Calculated properties

* Pr4UN5 (space group I4/m), neutral N vacancy, N-rich: r2SCAN+rVV10 E_f 4.10 eV
* Ag3Tb2CsSe5 (space group Cmcm, #63), neutral vacant silver site, Ag-rich conditions: r2SCAN+rVV10 E_f 0.58 eV
* BiOS (space group I4/mmm, #139), neutral vacant sulfur site, S-rich conditions: r2SCAN+D4 E_f 0.63 eV
* Pb2Cu(BO3)2 (space group P21/c), neutral O vacancy, O-rich: DFT-r2SCAN E_f 3.46 eV